Formula  Case  Functional  Remark  Result
dehydrated a-SiO$_{2}$ (1.4 free OH nm⁻², strained and exposed Si)  MoCl5 adsorbed on a full inhibitor layer of butanethiol (bound by BuSH → C4H9S* + H*; 0.7 per nm²), surface cell area 1.45 nm², p = 10 Pa  transition-state theory on optB88-vdW//r2SCAN+rVV10  not checked against measurements; one patch of a glass that a learned potential made; the slab has a lower form; with estimated vibrations  log10 of the equilibrium fractional coverage by the intact molecule at 400 °C, ignoring reactions -7.6
amorphous Al$_{2}$O$_{3}$ film surface with an areal OH density of 7.2/nm²  MoOCl4 adsorbed on a full inhibitor layer of acetylacetone (enol) (bound by Hacac + OH* → C5H7O2* + H2O; 3.6 per nm²), less one molecule per cell,, surface cell area 1.11 nm², p = 10 Pa  transition-state theory on rev-vdW-DF2//r2SCAN+rVV10  not checked against measurements; a better pose may have been missed; one patch of a glass that a learned potential made; the slab has a lower form; with estimated vibrations  log10 of the equilibrium fractional coverage by the intact molecule at 400 °C, ignoring reactions -8.6
amorphous HfO2 with 6.7 OH per nm²  butanoic acid adsorbed, 1.19 nm² cell, gas at 10 Pa  transition-state theory on optB88-vdW//r2SCAN+rVV10  not checked against measurements; one patch of a glass that a learned potential made  log10 of the equilibrium fractional coverage by the intact molecule at 250 °C, ignoring reactions -0.2
bare W(110)  bis(cyclopentadienyl)dimethylhafnium adsorbed on a full inhibitor layer of pyridine (bound by pyridine → C5H4N* + ½ H2; 4.7 per nm²), 1.48 nm² cell, gas at 10 Pa  transition-state theory on rev-vdW-DF2//r2SCAN+rVV10  not checked against measurements; with estimated vibrations  log10 of the equilibrium fractional coverage by the intact molecule at 250 °C, ignoring reactions -9.2
amorphous Si$_{3}$N$_{4}$ with surface densities of 4.3 NH$_{2}$ and 4.3 NH per nm²  Mo(CO)6 adsorbed on a full inhibitor layer of pivalic acid (bound by tBuCOOH + NH2* → C5H9O2* + NH3; 3.4 per nm²), surface cell area 1.16 nm², p = 10 Pa  transition-state theory on ωB97M-V//r2SCAN+rVV10  not checked against measurements; one patch of a glass that a learned potential made; the slab has a lower form; with estimated vibrations  log10 of the equilibrium fractional coverage by the intact molecule at 250 °C, ignoring reactions -9.4
bare TiN(100) surface  WF6 adsorbed on a full inhibitor layer of bis(dimethylamino)dimethylsilane (bound by SiMe2(NMe2)2 → SiC4H12N* + C2H6N*; 1.1 per nm²), less one molecule per cell,, surface cell area 1.78 nm², p = 10 Pa  transition-state theory on r2SCAN+rVV10  not checked against measurements; its electronic state is in doubt; with estimated vibrations  log10 of the equilibrium fractional coverage by the intact molecule at 400 °C, ignoring reactions 0.0
bare Cu(111) slab  isopropoxodimethylaluminium adsorbed on a full inhibitor layer of acetic acid (bound by AcOH → C2H3O2* + ½ H2; 6.7 per nm²), less one molecule per cell,, surface cell area 1.48 nm², p = 10 Pa  transition-state theory on rev-vdW-DF2//r2SCAN+rVV10  not checked against measurements; with estimated vibrations  log10 of the equilibrium fractional coverage by the intact molecule at 250 °C, ignoring reactions -5.2
bare Mo(110) slab  tricarbonyl(trimethylenemethane)ruthenium adsorbed on a full inhibitor layer of 3-hexyne (bound by hexyne → C6H9* + ½ H2; 3.3 per nm²), surface cell area 1.54 nm², p = 10 Pa  transition-state theory on optB88-vdW//r2SCAN+rVV10  not checked against measurements; with estimated vibrations  log10 of the equilibrium fractional coverage by the intact molecule at 250 °C, ignoring reactions -8.5
amorphous TiO2 with 4.1 OH per nm²  tricarbonyl(trimethylenemethane)ruthenium adsorbed on a full inhibitor layer of acetic acid (bound by AcOH + OH* → C2H3O2* + H2O; 4.1 per nm²), less one molecule per cell,, 1.46 nm² cell, gas at 10 Pa  transition-state theory on rev-vdW-DF2//r2SCAN+rVV10  not checked against measurements; one patch of a glass that a learned potential made; with estimated vibrations  log10 of the equilibrium fractional coverage by the intact molecule at 250 °C, ignoring reactions -7.8
a-MoO$_{3}$ surface (4.1 OH nm⁻²) representing the native oxide of molybdenum  butylphosphonic acid adsorbed, surface cell area 1.46 nm², p = 10 Pa  transition-state theory on ωB97M-V//r2SCAN+rVV10  not checked against measurements; one patch of a glass that a learned potential made  log10 of the equilibrium fractional coverage by the intact molecule at 250 °C, ignoring reactions -0.9
bare Ru(0001) slab  RuO4 adsorbed on a full inhibitor layer of N,N-dimethylaniline (bound by PhNMe2 → C8H10N* + ½ H2; 1.9 per nm²), less one molecule per cell,, surface cell area 1.57 nm², p = 10 Pa  transition-state theory on rev-vdW-DF2//r2SCAN+rVV10  not checked against measurements; with estimated vibrations  log10 of the equilibrium fractional coverage by the intact molecule at 250 °C, ignoring reactions 0.0
OH-covered Cu$_{2}$O(100) (5.6 bridging OH per nm²), a model for native Cu oxide  isopropoxodimethylaluminium adsorbed, surface cell area 1.43 nm², p = 10 Pa  transition-state theory on HSE06-D3(BJ)//r2SCAN+rVV10  not checked against measurements; includes a rearrangement of the surface  log10 of the equilibrium fractional coverage by the intact molecule at 250 °C, ignoring reactions 0.0
H-capped silicon (100)-(2×1) surface, one H on each atom of the dimers  methoxo(methyl)bis(methylcyclopentadienyl)hafnium adsorbed, surface cell area 1.18 nm², p = 10 Pa  transition-state theory on HSE06-D3(BJ)//r2SCAN+rVV10  not checked against measurements  log10 of the equilibrium fractional coverage by the intact molecule at 250 °C, ignoring reactions -7.5
monoclinic ZrO$_{2}$($\bar{1}$11), hydroxylated (4.5 bridging OH per nm²)  HfCl4 adsorbed on a full inhibitor layer of acetylacetone (enol) (bound by Hacac + OH* → C5H7O2* + H2O; 3.0 per nm²), surface cell area 1.33 nm², p = 10 Pa  transition-state theory on ωB97M-V//r2SCAN+rVV10  not checked against measurements; the adsorbed precursor has a lower state, perhaps behind a barrier; with estimated vibrations  log10 of the equilibrium fractional coverage by the intact molecule at 250 °C, ignoring reactions -9.4
amorphous InGaZnO$_{4}$ film surface with an areal OH density of 6.9/nm²  MoO2Cl2 adsorbed, surface cell area 1.16 nm², p = 10 Pa  transition-state theory on optB88-vdW//r2SCAN+rVV10  not checked against measurements; one patch of a glass that a learned potential made; the adsorbed molecule has a nearly broken bond; the slab has a lower form  log10 of the equilibrium fractional coverage by the intact molecule at 250 °C, ignoring reactions 0.0
amorphous Ta$_{2}$O$_{5}$ film surface with an areal OH density of 4.7/nm²  bis(ethylcyclopentadienyl)ruthenium adsorbed on a full inhibitor layer of trimethoxy(propyl)silane (bound by Si(nPr)(OMe)3 + H* → SiC5H13O2* + CH4O; 1.6 per nm²), surface cell area 1.27 nm², p = 10 Pa  transition-state theory on HSE06-D3(BJ)//r2SCAN+rVV10  not checked against measurements; one patch of a glass that a learned potential made; the slab has a lower form; with estimated vibrations  log10 of the equilibrium fractional coverage by the intact molecule at 250 °C, ignoring reactions -5.2